compound; symmetry; system; theory; remark; result
GaRu4Nb3; R-3m, rhombohedral; neutral niobium antisite on the gallium site (Nb_Ga), 32-atom cell, from the pure elements; DFT-PBEsol; -; E_form 1.42 eV
Cs2AsPS6; Imm2, orthorhombic; -; PET-MAD-S 1.6 (machine-learned potential); -; "shear sound speed (polycrystalline) 1.277 km s⁻¹; θD from elastic constants 134.0 K"
Na2GeHfSe4; P2/m, monoclinic; -; DFT-HSE06; -; "calculated maximum gap around the Fermi energy 0.909 eV; calculated energy separation between the highest filled and lowest empty states 0.909 eV"
TiMoReS6; Cm; sheet, 2 layers; HSE06+D3(BJ); -; workfunction 5.62 eV
SnSi2; P2/m, monoclinic; aluminum incorporated on the silicon sublattice (Al_Si) (site 2 of 4), 1 in 16; DFT (LDA); doubtful: it includes the strain energy of another functional's geometry; ΔE_sub -0.03 eV
Sn3GeSi2; Cm, monoclinic; neutral tin antisite on the germanium site (Sn_Ge), 36-atom cell; DFT-r2SCAN; -; near-Fermi-level density of states (DOS, window half-width ≈ 0.4 eV) 0.052 states/eV per atom
Au3Te6BrCl2; P1, triclinic; -; MACE-MPA-0 (machine-learned potential); doubtful: it includes the strain energy of another functional's geometry; AuTe2Cl–AuTe2Br mixing energy (Cm endmembers as reference) 0.491 meV atom⁻¹
HfSc4Y(110) surface; Amm2, orthorhombic; 8.3 Å film; DFT-PBEsol; -; calculated energy band gap 0.00 eV
Rh2CoS4; Fd-3m, cubic; -; HSE03; -; calculated energy band gap 0.00 eV
ordered Zr0.5Ti0.5C; R-3m, rhombohedral; -; DFT-HSE06; -; near-Fermi-level density of states (DOS, window half-width ≈ 0.2 eV) 0.105 states/eV per atom
MoWSe2Te2; -; neutral tellurium vacancy (V_Te) in a sheet, 36-atom cell, from the pure elements; DFT-PBEsol; -; E_form 2.36 eV
Bi3SbS6; -; (110) thin film, about 8 Å thick (on the ordered crystal's own axes), with Se for the outermost S; DFT-HSE06; -; calculated energy band gap 1.20 eV